initially bare rutile SnO2(110), after replacing 7.0 O per nm² by S (1.29 nm² cell) was studied in r2SCAN+rVV10 (remark: sensitive to the slab's thickness), where its highest occupied level of the slab's upper half (relative to vacuum) equals -6.32 eV and its lowest unoccupied level of the slab's upper half (relative to vacuum) equals -5.10 eV.
Within PBEsol ΔSCF on r2SCAN+rVV10 geometries, an O atom (bonded to 3 Al of the surface) of reacted N2O (split into N2 (with no bond to the surface) and O (on Al)) on bare Al(111) (coverage 0.91 per nm²) (remark: not checked against measurements; other products may be lower) is found to have a core-level O 1s binding-energy shift (relative to O bonded to N in gaseous N2O, after adding the adsorbate-free surface's work function) of -6.67 eV.
Within RPBE on r2SCAN+rVV10 geometries, Sr single atom on pristine 1H-phase MoS₂ monolayer, free-standing (remark: not checked against measurements; assumes that the spin changes freely) is found to have a barrier to pass through the sheet from its deepest site of 7.10 eV.
Within PBE0-D3(BJ)/SMD//B3LYP-D4, the oxidation by aqueous H₂SO₅ of the Si–Si bond in silicon modeled as a Si(SiH₃)₂F–SiH₃ cluster (3 extra explicit H2O, preassociated etchant at 1 mol/L, multistep oxidation) (remark: this method missed its lab check; the vibrations don't confirm a saddle) is found to have a Gibbs energy of the first transition state relative to the separated reactants (Si-O forms and H transfer, 25 °C) of 91.0 kJ/mol.
Re_6 on fully CH₃-terminated Si(111) (one CH₃ on each top Si atom) (most stable cluster geometry obtained, surface reaction not included) was studied in r2SCAN+rVV10 (remark: this method missed its lab check), where its energy per atom relative to the bulk metal equals 3.69 eV and its binding energy per atom against free atoms (positive if bound) equals 4.27 eV.
Within r²SCAN, cleavage through a sheet of Mn on Cu sites in the (111) plane of copper (Fm3̄m) (Mn at the cleaved surface after relaxation, Mn areal density 6.03 nm⁻², i.e. 1 per 3 in-plane primitive cells, uncharged cell, interlayer spacing 2.06 Å at the cut) is found to have a Bader charge of Mn of 0.69 e, a shortest Mn-Cu distance of 2.546 Å, a height of Mn above the outermost host atom of 0.31 Å and a magnetic moment of Mn of 4.00 μB.
La(iPr-guan)3(s) (molecular crystal, space group C2/c, Z = 4 in the primitive cell, hypothetical structure based on the Nd analogue) was studied in rev-vdW-DF2 (remark: this method missed its lab check on differences between like compounds; this functional's sublimation energies depend on the pseudopotentials), where its static sublimation energy (no vibrations) equals 154.5 kJ/mol, its sublimation enthalpy at 298 K (estimated as the static energy minus 2RT) equals 149.5 kJ/mol, its energy to separate the crystal into unrelaxed molecules equals 166.5 kJ/mol and its energy change of a free molecule on relaxing from its shape in the crystal equals -12.0 kJ/mol.
An O atom (bonded to 3 In and 1 Ga; 3.75 Å from the defect) at an O vacancy holding one H (charge +1; as H on metal; the missing O was bonded to 4 In; nearest metals In at 2.1 Å, In at 2.1 Å, In at 2.4 Å, In at 2.5 Å and Ga at 3.4 Å) in amorphous indium-gallium oxide (2:1 In:Ga) was studied in r²SCAN (remark: not checked against measurements; a learned potential made the glass; without the cell's charged background, about 0.2 eV higher per unit of positive charge; with the core hole its sign may differ), where its initial-state O 1s binding-energy shift (relative to its element's mean in the defect-free film) equals 0.46 eV and its initial-state O 1s binding-energy shift (relative to the same atom without the defect) equals -0.01 eV.
Within transition-state theory on r2SCAN+rVV10, one Ar atom on free-standing graphene with a Stone-Wales defect (remark: not checked against measurements; bonds of the sheet break open; rough, by a factor of ten or more; no tunnelling) is found to have a log10 of the rate of crossing the barrier through the sheet in s⁻¹ (per opening, from the gas at 1 bar, 25 °C) of -235.4, a log10 of the prefactor for crossing the barrier through the sheet in s⁻¹ (per opening, from the gas at 1 bar, 25 °C) of 5.0, a log10 of the rate of crossing the barrier through the sheet in s⁻¹ (per opening, from the gas at 1 bar, 400 °C) of -101.1 and a log10 of the prefactor for crossing the barrier through the sheet in s⁻¹ (per opening, from the gas at 1 bar, 400 °C) of 5.3.
Within HISS, oxygen-vacancy–nitrogen complex near the interface of an amorphous HfO₂ film on amorphous InGa₃Zn₂O₈ (d_int = 1.0 Å (in a-HfO₂, from interface #1)) (remark: one site in one model; a metastable level in HSE06; the defect moves or rebonds away from this site; includes a wider rearrangement of the stack; the same calculation in HSE06 missed its lab check) is found to have a transition level above valence band of amorphous InGa3Zn2O8 (+4/+3) of 3.43 eV, a transition level above valence band of amorphous InGa3Zn2O8 (+3/+2) of 3.33 eV and a transition level above valence band of amorphous InGa3Zn2O8 (+2/+1) of 3.01 eV.
O_As–Hᵢ in B3 aluminum arsenide (charge state 0) was studied in r²SCAN (remark: such values missed their lab check; one k-point can split like atoms by about 0.3 eV), where its initial-state As 3d binding-energy shift from the perfect crystal (mean over 2 atoms 4.4 Å from the defect's centre) equals -0.06 eV.
Within PBE0-D3(BJ)/SMD//B3LYP-D4, the cleavage of the Si–N bond of the silicon nitride cluster model SiF₃-NHSiF₃ by HF in aqueous solution (1 M etchant, 3 more waters treated explicitly, associative channel, distinct from the lowest-lying path found) (remark: this method missed its lab check; ωB97M-V's Si-N barriers are far below those from measured etch rates) is found to have a Gibbs energy barrier at 25 °C (largest rise from the reactants or any minimum reached first) of 28.9 kJ/mol.
Within r2SCAN + harmonic transition-state theory, a Ge dangling bond (backed by two Si and one Ge) near the interface of SiO2 on relaxed Si0.25Ge0.75(001) (0.9 Å into the Si0.25Ge0.75 from interface 1, total charge 0, reaction: Ge-H + H2O → Ge-OH + H2) (remark: one path at one site in one model; an end point may not be fully relaxed; the reactants have a lower arrangement; only H's modes are counted, with one too many at the saddle; no tunnelling; not checked against measurements) is found to have a kinetic isotope effect on the forward rate, hydrogen over deuterium (at 125 °C) of 1.7 and a kinetic isotope effect on the forward rate, hydrogen over deuterium (at 400 °C) of 1.3.
Within RPBE on r2SCAN geometries, Ge migration by the vacancy mechanism in RhSi (Pnma) (on Si's site, paired with a vacancy of Si, axes b < a < c, rich limits set by the pure elements or spontaneous vacancies, ignoring other compounds) (remark: the same calculation in r2SCAN missed its lab check; diffusion in real samples may be far faster) is found to have an activation energy of diffusion with equilibrium vacancies (Rh-rich) of 2.10 eV and an activation energy of diffusion with equilibrium vacancies (Si-rich) of 3.68 eV.
Within r2SCAN+rVV10, initially unpassivated molybdenum (211) surface with nitrogen adsorbed to an areal density of 16.5 atoms/nm² (A = 0.97 nm² per surface cell) (remark: a rebuilt layer, which a real surface needn't reach; its electronic state is in doubt; r2SCAN+rVV10's magnetism here may be an artefact) is found to have a number of broken back bonds in the cell of 9.
The Feᵢ defect in hafnium (P6₃/mmc) was studied in PBEsol on r2SCAN geometries (remark: not checked against measurements), where its solution energy (against bulk Fe) equals 1.43 eV.